First-principles data

formula & system & theory & remark & stable charge state across the a-InGaZn4O7 band gap [e] \\
\hline
near-interface Al_Zn plus H in an a-HfO2/a-InGaZn4O7 stack & within non-crystalline InGaZn4O7, 0.1 Å from interface no. 1 & hybrid DFT (HSE06) & one site in one model; shallow levels aren't counted & 2 \\
Mg on Zn's site with added H near the interface of amorphous Al2O3 on amorphous InGaZn4O7 & 2.4 Å into the amorphous InGaZn4O7 from interface 1 & DFT (r2SCAN) & one site in one model; shallow levels aren't counted & 1 \\